crystal  space group  method  result
monoclinic Mg₆IrZn₅ intermetallic  No. 10  DFT-r2SCAN  shortest Mg–Zn distance 2.71 angstrom; shortest Mg–Ir distance 2.73 angstrom; shortest Zn–Zn distance 2.77 angstrom
monoclinic PbCa₃Br₆Cl₂  No. 12  r2SCAN+rVV10  shortest Ca–Cl distance 2.79 angstrom; shortest Ca–Br distance 2.86 angstrom; shortest Pb–Br distance 2.99 angstrom